formula, space group, system, theory, remark, result
WTiIr₂O₈, Immm, "(010) surface plane, 9.7 Å thick film", DFT-PBEsol, -, ⟨d_NN⟩ 1.923 angstrom; distance between the top and bottom atomic planes of the slab 9.028 angstrom; separation of the closest pair of atoms 1.800 angstrom
hexagonal FeTe, P63/mmc, "(10-10) surface, 7.1 Å film", DFT-PBE, -, ⟨d_NN⟩ 2.543 angstrom; distance between the top and bottom atomic planes of the slab 6.011 angstrom; separation of the closest pair of atoms 2.402 angstrom
HfZrTi₂Se₈, P2/m, "isolated sheet, 1-layer slab", PBE+D3(BJ), -, ⟨d_NN⟩ 2.590 angstrom; height difference Δz between the highest and lowest atoms 3.214 angstrom; lattice constant a 3.619 angstrom; unit-cell parameter b 12.54 angstrom
α-cristobalite silicon(IV) oxide, P4₁2₁2, "(001) surface plane, 7.0 Å thick film", DFT-PBEsol, -, ⟨d_NN⟩ 1.594 angstrom; distance between the top and bottom atomic planes of the slab 6.102 angstrom; separation of the closest pair of atoms 1.529 angstrom
FeB-type hafnium monosilicide, -, "(010) surface plane, 3.8 Å thick film", DFT-PBEsol, -, ⟨d_NN⟩ 2.561 angstrom; distance between the top and bottom atomic planes of the slab 2.145 angstrom; separation of the closest pair of atoms 2.437 angstrom
In₂GaAlN₄, R3m, "(112̄0) surface plane, 5.0 Å thick film", DFT-PBEsol, -, ⟨d_NN⟩ 1.936 angstrom; distance between the top and bottom atomic planes of the slab 3.751 angstrom; separation of the closest pair of atoms 1.799 angstrom
α-stannous selenide, -, "isolated sheet, 3 layers thick", rev-vdW-DF2, -, ⟨d_NN⟩ 2.759 angstrom; height difference Δz between the highest and lowest atoms 14.57 angstrom; mean interlayer distance 5.815 angstrom
Zn₃STe₂, P3m1, "(112̄0) surface plane, 4.1 Å thick film", DFT-PBEsol, -, ⟨d_NN⟩ 2.405 angstrom; distance between the top and bottom atomic planes of the slab 2.802 angstrom; separation of the closest pair of atoms 2.247 angstrom
W₂MoReSe₄S₄, -, isolated sheet, DFT-PBEsol, -, ⟨d_NN⟩ 2.426 angstrom; height difference Δz between the highest and lowest atoms 3.466 angstrom; lattice constant a 3.223 angstrom; unit-cell parameter b 11.01 angstrom; mean separation ⟨d⟩ between sulfur and its 3 closest neighbors 2.386 angstrom; mean separation ⟨d⟩ between selenium and its 3 closest neighbors 2.526 angstrom
NbCrGe, P6̄2m, "(101̄0) surface plane, 5.8 Å thick film", DFT-PBEsol, doubtful, ⟨d_NN⟩ 2.515 angstrom; distance between the top and bottom atomic planes of the slab 4.276 angstrom; separation of the closest pair of atoms 2.356 angstrom
Ga₂AlPAs₂, I4̄m2, "(100) surface plane, 7.9 Å thick film", DFT-PBEsol, -, ⟨d_NN⟩ 2.389 angstrom; distance between the top and bottom atomic planes of the slab 6.524 angstrom; separation of the closest pair of atoms 2.324 angstrom
V, Im-3m, "(110) surface, 12.6 Å film", DFT-PBEsol, -, ⟨d_NN⟩ 2.492 angstrom; distance between the top and bottom atomic planes of the slab 10.21 angstrom; separation of the closest pair of atoms 2.466 angstrom
CoCu₂, Fm3̄m, "(111) surface plane, 6.4 Å thick film", DFT-PBE, "doubtful: the cells may differ in a second way, such as a distortion that only some of them made, so their differences needn't come from the stated change", ⟨d_NN⟩ 2.359 angstrom; distance between the top and bottom atomic planes of the slab 3.900 angstrom; separation of the closest pair of atoms 2.345 angstrom
MgCdZn₂O₄, Amm2, "(010) surface plane, 11.8 Å thick film", DFT-PBEsol, -, ⟨d_NN⟩ 1.942 angstrom; distance between the top and bottom atomic planes of the slab 10.70 angstrom; separation of the closest pair of atoms 1.880 angstrom
MgCdZn₃Se₅, Imm2, "(100) surface plane, 6.1 Å thick film", DFT (r2SCAN), -, ⟨d_NN⟩ 2.455 angstrom; distance between the top and bottom atomic planes of the slab 4.545 angstrom; separation of the closest pair of atoms 2.402 angstrom
tetragonal lanthanum oxide chloride, -, "(100) surface plane, 4.1 Å thick film", DFT-PBEsol, -, ⟨d_NN⟩ 2.488 angstrom; distance between the top and bottom atomic planes of the slab 3.180 angstrom; separation of the closest pair of atoms 2.264 angstrom